{"compound": "MnCdNi2", "space_group": "I4/mmm", "method": "LDA", "formation energy [eV/atom]": 0.1}
{"compound": "FeCo2Ni", "space_group": "P2/m", "method": "LDA", "net spin moment [μ_B/atom]": 1.5}
{"compound": "Cu4TiPbS4Se2", "space_group": "Cm", "method": "r²SCAN", "formation energy [eV/atom]": -0.6}
{"compound": "K2AgAuSe2", "space_group": "C2/m", "method": "PBEsol", "calculated minimum direct band gap [eV]": 2.125}
{"compound": "CrPt7", "space_group": "I4/mmm", "system": "+3% [001] uniaxial strain", "method": "N12", "density of states N(E) averaged over approximately EF ± 0.2 eV [states/eV per atom]": 1.469, "spin polarization near EF [%]": 29.96, "largest local spin magnetic moment μ_spin [μ_B]": 2.474}
{"compound": "TaSn4S6Se4", "space_group": "P3m1", "method": "rVV10", "mean atomic volume [Å³ per atom]": 24}
{"compound": "Au2GeO3", "space_group": "P21/m", "method": "LDA", "remark": "doubtful: it includes the strain energy of another functional's geometry", "formation energy [eV/atom]": -0.8}
{"compound": "SrAuSn2", "space_group": "Cmcm", "system": "+1% uniaxial strain along [100]", "method": "PBEsol", "mean atomic volume [Å³ per atom]": 27}
{"compound": "SnC2N2Se2", "space_group": "P-1", "method": "rev-vdW-DF2", "formation energy [eV/atom]": 0.2}
{"compound": "zircon-type LuVO4", "system": "-3% (001) biaxial strain", "method": "r²SCAN", "remark": "doubtful", "directionally averaged hole effective mass (harmonic mean) [m_0]": 6.520}
{"compound": "Mg2Ga2Sn3", "space_group": "P-1", "method": "PET-MAD-S 1.6 (machine-learned potential)", "remark": "doubtful", "Voigt–Reuss–Hill shear modulus [GPa]": 12.31, "aggregate Young's modulus Y (VRH) [GPa]": 33.92, "isotropic Poisson ratio (VRH)": 0.378, "polycrystalline longitudinal elastic wave velocity vl [km s⁻¹]": 3.373, "aggregate shear-wave velocity VS [km s⁻¹]": 1.494, "θD from the mean sound velocity [K]": 175.5}
{"compound": "Mn3CoPtNi", "space_group": "P4mm", "method": "AM05", "formation energy [eV/atom]": 0.0}
{"compound": "NbPt2Se4Te2", "space_group": "Cm", "method": "r2SCAN+rVV10", "shortest center-to-vertex distance in the Se coordination polyhedron [Å]": 2.444, "longest Se–X distance (X = first-shell neighbor) [Å]": 2.667}
{"compound": "CuCoSnS4", "space_group": "Imma", "method": "BEEF-vdW", "directionally averaged hole effective mass (harmonic mean) [m_0]": 1.310}
{"compound": "Ta5C3P2", "space_group": "R-3m", "system": "-1.5% uniaxial strain along [0001]", "method": "PET-OMat-S (machine-learned potential)", "mean atomic volume [Å³ per atom]": 13}
{"compound": "Ni2Co3Ru5", "space_group": "Amm2", "system": "Amm2 ordered phase, 40% dissimilar pairs", "method": "r²SCAN", "remark": "doubtful: it includes the strain energy of another functional's geometry", "E − E(Amm2 order, 60% unlike pairs) [meV/atom]": -20.43}